Simulation summary

HSE run on LaGeAlTiO6 [F-43m] finished: computed minimum direct band gap = 4.260 eV